Computed values

According to hybrid DFT (HSE06), a (11-20)-oriented surface of ClSbSn2 (space group R-3m) (thickness t = 6.7 Å) has a vacuum work function of 4.4 eV.